O8Sc4Ti (C2/m, no. 12) (+1.5% equibiaxial strain in (010)) was studied in PBEsol, where its strain energy Es equals 4.293 meV/atom and its half-trace of the in-plane stress tensor (compression negative) equals 3.751 GPa.

BiInF4 (C2/c) was studied in r2SCAN, where its average Bi-site bond length (6 nearest neighbors) equals 2.276 Å.

Within HSE06, Zn4SnTe5 (I4/mmm) is found to have an electronic density of states near the Fermi level (within about 0.2 eV) of 0.215 states/eV per atom.

Within PET-OMat-S (machine-learned potential), NaAlTe2 (C2) (remark: without LO-TO splitting) is found to have a highest phonon wavenumber at q = 0 (without LO–TO splitting) of 349 1/cm.